DFT results

Si(100)-(2×1), with one H on each dimer atom, PH3 adsorbed, 1.18 nm² cell
functional: r²SCAN+rVV10
shortest distance from the molecule's P to the surface's H: 2.86 Å